Calculated properties

With r2SCAN+rVV10, we obtain for the reaction B-N + HCl → B-Cl + H-N of one molecule with one B-N bond in sp²-bonded amorphous phase of BN (before reaction, with the molecule by one 1.44 Å bond chosen for a low TS, which joins the attacked B (3 N neighbours) and the leaving N (3 B neighbours, at 106° and 112° to the bond)) (remark: the glass is a bond-switching model) a distance from the attacked B to the leaving N of 1.47 Å, a distance from the attacked B to the molecule's Cl of 3.22 Å, a distance from the molecule's Cl to the transferred H of 1.34 Å and a distance from the leaving N to the transferred H of 1.77 Å.
With RPBE//rev-vdW-DF2, we obtain for the reaction 9 ZrSi2(s) + Zr(N(CH3)2)3Cp(g) → 7 ZrSi(s) + 11 SiC(s) + 3 ZrN(s) + 23/2 H2(g) (remark: this method missed its lab check, putting depositions too far uphill) an electronic reaction energy of -3.82 eV, a reaction free energy with each gas at 1 bar (200 °C) of -11.11 eV, a reaction free energy with each gas at 1 bar (300 °C) of -12.10 eV and a reaction free energy with each gas at 1 bar (400 °C) of -13.12 eV.
With r2SCAN, we obtain for a copper-on-silicon substitution (CuSi) in IrSi (iridium monosilicide) in Pnma a Bader charge of Cu of 0.20 e, a magnetic moment of Cu of 0 μB, a relaxation volume of 0.2 Å³, a shortest Cu-Ir distance of 2.53 Å and a shortest Cu-Si distance of 2.61 Å.
With PBEsol ΔSCF on HSE06 geometries, we obtain for an In atom (bonded to 5 O at 2.07 to 2.33 Å; 2.9 Å from the defect's centre; 2.2 Å into the amorphous InGa3Zn2O8 from the interface) at a Ga vacancy with added 2 H (charge -1; 2.9 Å into the amorphous InGa3Zn2O8 from the interface) in a stack of a-HfO$_{2}$-coated a-InGa$_{3}$Zn$_{2}$O$_{8}$ (remark: atoms' shifts narrowly missed their lab check; one small model of the interface; includes a wider rearrangement of the stack) a core-level In 3d binding-energy shift (relative to the same atom without the defect) of -0.03 eV, an initial-state part of the In 3d shift (relative to the same atom without the defect) of -0.04 eV and a final-state (screening) part of the In 3d shift (relative to the same atom without the defect) of 0.01 eV.
Calculations on an interstitial O atom beneath the Pt(111) surface (weakest-bound of 2 O_ads per cell (4.2 nm⁻²) taken to its lowest-energy O_sub site ≤ 2.15 Å deep, the rest remaining O_ads) with rev-vdW-DF2 (remark: this method missed its lab check on pure metals) yield an energy relative to O on the surface of 1.39 eV.
With DD-RSH-CAM, we obtain for a carbon-on-selenium substitution (CSe) in ordered Mg$_{0.25}$Zn$_{0.75}$Se in P-43m (ordered alloy) a distance from the C atom to its nearest neighbour, Se (charge +4) of 1.82 Å, a displacement of the C atom from the lattice site (charge +4) of 2.69 Å, a distance from the C atom to its nearest neighbour, Se (charge +3) of 1.93 Å, a displacement of the C atom from the lattice site (charge +3) of 2.56 Å, a distance from the C atom to its nearest neighbour, Se (charge +2) of 1.86 Å and a displacement of the C atom from the lattice site (charge +2) of 1.35 Å.
With r2SCAN, we obtain for a cobalt-on-hafnium substitution (CoHf) in HfB$_{2}$ (hafnium diboride) in P6/mmm (remark: not checked against measurements; may not be converged with the cell's size) a solution energy (against bulk Co and bulk Hf) of 4.46 eV.
With r2SCAN, we obtain for an O atom (bonded to 1 In and 2 Ga; 2.79 Å from the defect) at an O vacancy holding one H (charge +1; as H on metal; the missing O was bonded to 3 Ga; nearest metals Ga at 1.9 Å, Ga at 1.9 Å, Ga at 2.6 Å, In at 3.2 Å and Ga at 3.3 Å) in amorphous InGaO_x (In/Ga = 1/2) (remark: not checked against measurements; a learned potential made the glass; without the cell's charged background, about 0.2 eV higher per unit of positive charge; with the core hole its sign may differ) an initial-state O 1s binding-energy shift (relative to its element's mean in the defect-free film) of 0.08 eV and an initial-state O 1s binding-energy shift (relative to the same atom without the defect) of -0.17 eV.
Calculations on one adsorbed Hf atom on an Ti(0001) substrate with transition-state theory on r2SCAN+rVV10 with PBEsol's prefactor (remark: this method missed its lab check on barriers; only a scale, as the barrier is under 3 kT) yield a rate per path of hopping in the easiest direction (25 °C) of 2e+11 s⁻¹, a rate per path of hopping in the easiest direction (100 °C) of 2.9e+11 s⁻¹, a rate per path of hopping in the easiest direction (250 °C) of 4.3e+11 s⁻¹ and a rate per path of hopping in the easiest direction (400 °C) of 5.4e+11 s⁻¹.
Calculations on the germanium-germanium pair (GeY–GeY) in cubic yttrium oxide (most favourable atomic arrangement for each defect charge) with DD-r2SCAN (remark: not checked against measurements) yield a relaxation volume (charge +2, Fermi level at the valence band top) of -21.1 Å³, a relaxation volume (charge +2, Fermi level at the conduction band bottom) of -11.8 Å³, a slope of the formation energy with tensile biaxial strain in the (001) plane (charge +2, Fermi level at the valence band top, minimum over orientations) of 116 meV/%, a slope of the formation energy with tensile biaxial strain in the (001) plane (charge +2, Fermi level at the valence band top, maximum over orientations) of 281 meV/%, a slope of the formation energy with tensile strain under uniaxial stress along [110] (charge +2, Fermi level at the valence band top, minimum over orientations) of -11 meV/% and a slope of the formation energy with tensile strain under uniaxial stress along [110] (charge +2, Fermi level at the valence band top, maximum over orientations) of 127 meV/%.
Calculations on an O atom (bonded to 3 Ga and 1 Zn; to 2 Ga and 1 Zn without the defect; 2.95 Å from the defect) at interstitial H (charge -1; as a hydroxyl; nearest metals Zn at 2.2 Å, Zn at 2.4 Å, Ga at 2.5 Å, Ga at 3.0 Å and Ga at 3.0 Å) in amorphous GaZnO_x (Ga/Zn = 1/1) with r2SCAN (remark: not checked against measurements; a learned potential made the glass; metals trap two of the electrons; includes a lasting rearrangement of the glass; without the cell's charged background, about 0.2 eV higher per unit of positive charge; with the core hole its sign may differ) yield an initial-state O 1s binding-energy shift (relative to its element's mean in the defect-free film) of 0.19 eV and an initial-state O 1s binding-energy shift (relative to the same atom without the defect) of 0.42 eV.
With rev-vdW-DF2, we obtain for Ni(CH2CHCH2)2 adsorbed on Al/Ni-terminated NiAl(110) precovered with 22.4 Ni per nm² (0.94 nm² cell) (remark: this method missed its lab check on clean surfaces; the surface itself rearranges; the layer rearranges into a higher form than its reference, and a lower one may exist; an adsorbed state may be short-lived) an adsorption energy (negative if bound) of -3.37 eV.